Calculated properties

orthorhombic InCrO$_3$ (Pnma)
functional: HISS
remark: not the ground state
calculated band gap: 4.05 eV

hexagonal Zr$_3$Pt$_2$AuAl$_3$ (P-62m), (10-10) face, 11.8 Å thick
functional: DFT (r2SCAN)
density of states within about 0.2 eV of the Fermi level: 0.524 states/eV per atom

rhombohedral VMo$_4$ (R-3m), (0001) face, 17.9 Å thick
functional: vdW-DF-cx
remark: doubtful: it includes the strain energy of another functional's geometry
surface energy: 3.74 J/m2

HP3-SiS$_2$, Sb at the Si position, 1 of 8 replaced
functional: DFT (PBEsol)
remark: doubtful
net spin moment of the cell: 0.105 μB
largest spin moment on one atom: 0.013 μB

monoclinic ordered Ba$_2$SeI$_{0.5}$Br$_{0.5}$ (P2/m), neutral I monovacancy, periodic cell with 32 atoms
functional: DFT (r2SCAN)
density of states within about 0.4 eV of the Fermi level: 0.469 states/eV per atom

CdO, (10-10) film, about 13 Å thick, with Se for the outermost O
functional: DFT (PBEsol)
work function: 4.99 eV

Ga5Al3As7Sb (Pm), Sn substituting for Al (site 1 of 3), 1 in 6
functional: PET-MAD-S 1.6 (machine-learned potential)
substitution energy: 1.28 eV

CaCu3S3 (R-3), neutral S interstitial, 28-atom cell
functional: hybrid DFT (HSE06)
density of states within about 0.4 eV of the Fermi level: 0.382 states/eV per atom

monoclinic Hf$_2$Ta$_3$Si$_4$ (P2$_1$/c)
functional: DFT (r2SCAN)
lattice constant a: 6.823 Å
lattice constant b: 6.817 Å
lattice constant c: 6.663 Å

orthorhombic La$_2$Ni$_2$Ga (Cmmm), (1 1 0) face, 11.3 Å thick
functional: HSEsol+SOC
calculated band gap: 0.00 eV

tetragonal Rb$_2$NiH$_4$ (I4/mmm)
functional: hybrid DFT (HSE06)
lattice constant a: 6.003 Å
lattice constant c: 7.826 Å
density: 2.751 g/cm³
mean distance to the nearest neighbour: 1.939 Å
shortest distance between two atoms: 1.537 Å

Au3Zn (P-6m2), (11-20) surface, 8.7 Å film
functional: DFT-LDA
work function: 4.76 eV

xifengite (Fe$_5$Si$_3$), Ir at the Si position, 1 of 12 replaced
functional: DFT (r2SCAN)
remark: doubtful: the cells may differ in a second way, such as a distortion that only some of them made, so their differences needn't come from the stated change
density of states within about 0.4 eV of the Fermi level: 0.588 states/eV per atom
spin polarisation near the Fermi level: -49.30 %
net spin moment of the cell: 41.66 μB
largest spin moment on one atom: 2.940 μB

trigonal K$_2$BaTa$_3$O$_9$ (P-3m1), Nb at the Ta position (site 2 of 2), 1 of 6 replaced
functional: DFT-LDA
density of states within about 0.4 eV of the Fermi level: 0.138 states/eV per atom

CuAu-type CuInS$_2$, Ge at the Cu position, 1 of 8 replaced
functional: optB88-vdW
remark: doubtful: it includes the strain energy of another functional's geometry
substitution energy: 1.81 eV

Ag4Ga4Se7S (P1)
functional: DFT (PBEsol)
volume: 23.9 Å³/atom